The Zr_{Sn}^{0} defect in cubic Zr6RhSn (Pm-3) (32-atom cell, from the pure elements) was studied in rVV10 (remark: doubtful: it includes the strain energy of another functional's geometry), where its formation energy equals 1.67 eV.